We ran r²SCAN on r²SCAN+rVV10 geometries on a surface Zn atom (bonded to 4 O; 3.5 Å below the adsorbate-free surface's top heavy atom; one of 2 alike) beside reacted AlEt3 (split into C4H10Al (on O) and C2H5 (on Ga)) on amorphous InGaZnO4 with 6.9 OH per nm² (coverage 0.86 per nm²) (remark: one small patch, and a learned potential made the glass; the surface is metastable, as it has a lower form; other products may be lower) and found that its ground-state QTAIM charge of Zn is 1.31 e, its Bader atomic charge q(Zn) in the core-hole final state, hole charge counted is 1.91 e and its range (max − min) of Zn 2p3/2 shifts over like atoms in the initial-state approximation is 0.33 eV. We ran r2SCAN meta-GGA on a defect pair of a vacant O site and a S dopant on an O site (Va_{O}–S_{O}) in B4 OZn (net charge +2 e) and found that its Bader effective charge of an individual Zn atom at a distance of 1.7 Å from the defect center is 1.11 e, its Bader effective charge of an individual Zn atom at a distance of 2.4 Å from the defect center is 1.21 e, its Bader effective charge of an individual Zn atom at a distance of 2.8 Å from the defect center is 1.21 e, its Bader effective charge of an individual Zn atom at a distance of 2.9 Å from the defect center is 1.21 e, its Bader effective charge of an individual O atom at a distance of 2.9 Å from the defect center is -1.26 e and its 2-atom average of the Zn net atomic charge (Bader) at 3.4 Å from the defect center is 1.20 e.